Calculated properties

Q: What does r²SCAN give for CaBi7Ti6O24 (No. 1)?
A: The mean Ca Bader volume is 11.1 Å^3, the mean Bi Bader volume is 17.6 Å^3, the mean Ti Bader volume is 7.1 Å^3 and the mean O Bader volume is 12.8 Å^3.

Task: estimate the r2SCAN+rVV10 result for hexagonal GeSb4Te7.
Answer: mean Ge Bader volume 20.2 Å^3, mean Sb Bader volume 25.7 Å^3 and mean Te Bader volume 36.7 Å^3

Q: What does r²SCAN give for V2NiPt3 (No. 65)?
A: The mean V Bader volume is 9.5 Å^3, the mean Ni Bader volume is 11.0 Å^3 and the mean Pt Bader volume is 17.9 Å^3.

Q: What does r²SCAN give for Fe2Co3Pt (No. 2)?
A: The mean Fe Bader volume is 10.9 Å^3, the mean Co Bader volume is 11.1 Å^3 and the mean Pt Bader volume is 17.6 Å^3.

Q: What does r2SCAN+rVV10 give for Ba6RhSe2I3 (C2/m)?
A: The mean Ba Bader volume is 30.4 Å^3, the mean Rh Bader volume is 44.3 Å^3, the mean Se Bader volume is 43.0 Å^3 and the mean I Bader volume is 53.4 Å^3.

Q: What does r²SCAN give for Ca4PuH10 (No. 166)?
A: The mean Ca Bader volume is 13.6 Å^3, the mean Pu Bader volume is 23.4 Å^3 and the mean H Bader volume is 11.8 Å^3.

Task: estimate the r2SCAN+rVV10 result for SnTeI6 (No. 12).
Answer: mean Sn Bader volume 21.0 Å^3, mean Te Bader volume 26.8 Å^3 and mean I Bader volume 45.5 Å^3

Task: estimate the r²SCAN result for Au3In2 (P-3m1).
Answer: mean Au Bader volume 22.6 Å^3 and mean In Bader volume 19.1 Å^3

Q: What does r2SCAN+rVV10 give for CsZnSnCl5 (C2/c)?
A: The mean Cs Bader volume is 38.7 Å^3, the mean Zn Bader volume is 12.7 Å^3, the mean Sn Bader volume is 22.8 Å^3 and the mean Cl Bader volume is 34.8 Å^3.

Q: What does r2SCAN+rVV10 give for CsHgCl3 (No. 145)?
A: The mean Cs Bader volume is 39.3 Å^3, the mean Hg Bader volume is 20.1 Å^3 and the mean Cl Bader volume is 31.6 Å^3.

Q: What does r2SCAN+U give for Sr2Ti6O13 (No. 12)?
A: The mean Sr Bader volume is 17.7 Å^3, the mean Ti Bader volume is 7.2 Å^3 and the mean O Bader volume is 13.8 Å^3.

Q: What does r²SCAN give for Ca3PdAu (No. 14)?
A: The mean Ca Bader volume is 16.5 Å^3, the mean Pd Bader volume is 41.3 Å^3 and the mean Au Bader volume is 46.0 Å^3.